First-principles data

With r2SCAN+rVV10 on rescaled r2SCAN geometries, we obtain for Br at a vacancy trap on the Al sublattice of cubic PtAl2 in Fm-3m (Br coordination: 4 Pt + 6 Al, vacancy E_f included, Br ref.: HBr with H2 evolved, Al ref.: pure element) (remark: not checked against measurements) a dissolution energy neglecting zero-point vibrations of 2.94 eV and a dissolution energy with r2SCAN zero-point correction of 2.93 eV.
With r2SCAN+rVV10, we obtain for tetragonal (P42/nmc) HfO2 with Al on 9.38% of the cation sites and P on 9.38% of the cation sites (stress-free, one quasi-random Hf26Al3P3O64 cell) (remark: the tetragonal cell is distorted, and is tetragonal only on average) a crystal density of 9.322 g/cc.